Simulation summary

1. interstitial B in the subsurface of Al/Co-terminated CoAl(110), B coverage of 1.5 atoms/nm², most favorable site at most 2.15 Å beneath the surface: rev-vdW-DF2 (remark: run without spin, though it may be magnetic; a host atom moved far off its site) largest displacement of a host atom 1.29 Å, strain energy of the host lattice 1.99 eV